Computed values

cubic boron arsenide, point defect Mo_B by DD-RSH-CAM => highest stable charge 1 e, lowest stable charge -1 e
chlorinated m-HfO₂(-111) with 9.2 Cl/nm², reaction HfI2* + Cl* + HI(g) → HfI3* + HCl(g) at a top Hf atom (originally bonded to 4 O and 3 Cl), 1.31 nm² slab cell by ωB97M-V//r2SCAN+rVV10 (remark: not checked against measurements; includes the strain of a crowded layer; may include a rearrangement of the surface) => reaction energy of the ligand's uptake 0.16 eV
phosphorus substituted for aluminum at the coincidence-site-lattice (CSL) interface of NiAl(110) and Ru(0001), area per solute 0.93 nm², surface cell ratio 8:15, relative rotation 30°, residual Ru strain -0.2% / -2.2% by GGA-PBEsol (remark: the same calculation in r2SCAN missed its lab check; an idealized interface, with no sites tried inside the Ru; the conductor would break within itself first) => Rice-Wang change in the work of separation per solute atom (negative if embrittling) (solute on the Ru fracture surface) 0.24 eV
α-cristobalite SiO₂(101) with 4.9 Q3 silanols (single Si-OH) per nm², reaction O-H* + Si(nPr)Cl3 → O-SiCl3* + C3H8 (first ligand exchange), in-plane supercell area 1.63 nm² by transition-state theory on rev-vdW-DF2//r2SCAN+rVV10 (remark: r2SCAN+rVV10 missed its lab check on barriers) => log10 of the rate of crossing the barrier in s⁻¹ (from the gas at 1 Torr, per free site, 100 °C) -19.3, log10 of the rate of crossing the barrier in s⁻¹ (from the gas at 1 Torr, per free site, 200 °C) -15.5, log10 of the rate of crossing the barrier in s⁻¹ (from the gas at 1 Torr, per free site, 300 °C) -13.0, log10 of the rate of crossing the barrier in s⁻¹ (from the gas at 1 Torr, per free site, 400 °C) -11.2, log10 of the rate constant of crossing the barrier in s⁻¹ (from the adsorbed state, 100 °C) -12.7, log10 of the rate constant of crossing the barrier in s⁻¹ (from the adsorbed state, 200 °C) -7.6
Li₂PdGa (space group F-43m, #216) by r2SCAN + Boltzmann transport with electron-phonon scattering (remark: this method missed its lab check) => phonon-limited resistivity at 295 K 8.66 μΩ cm, electron mean free path at 295 K, as ρλ over the phonon-limited resistivity 9.54 nm
Ta((CH₃)₃CN) adsorbed on Si-terminated TaSi₂(10-12) by RPBE//rev-vdW-DF2 (remark: the same calculation in rev-vdW-DF2 missed its lab check) => formation energy (against Ta(s), CH4(g), NH3(g) and H2(g)) 3.41 eV
reaction CN* → C* + N* on Si-terminated PtSi(011) (axes b < a < c) by r2SCAN+rVV10//rev-vdW-DF2 (remark: the same calculation in rev-vdW-DF2 missed its lab check; the surface itself rearranges; a much lower path may exist) => activation barrier from the adsorbed reactant 3.88 eV
N_O in a-InGaZnO₄ (cooling rate 3 K/ps), original local environment of the O site: 1 Zn at 1.96 Å, 1 Ga at 2.02 Å, 2 In at 2.19 and 2.26 Å by HSE06 (relaxed in HSE06) (remark: a learned potential made the glass; not checked against measurements, and a related check on crystals missed; one site in one model) => reaction energy of filling the O vacancy (negative if favourable) (from ½N2, charge 0 when empty and -1 when filled, Fermi level at the conduction band minimum) -0.41 eV